Simulation summary

| compound | case | method | remark | Gibbs free energy of the second transition state (H transfer) relative to the separated reactants at 25 °C [kJ mol⁻¹] |
|---|---|---|---|---|
| H₃PO₄-assisted hydrolysis of the Si–N bond in the silicon nitride cluster model Si(NHSiH₃)(OH)₂-NHSiH₃ in aqueous solution | associative pathway, 3 additional explicit waters, etchant concentration 1 mol/L | PBE0-D3(BJ)/SMD//B3LYP-D4 | this method missed its lab check; in ωB97M-V/SMD it lies below a neighboring minimum, so is no barrier from that side | 26.2 |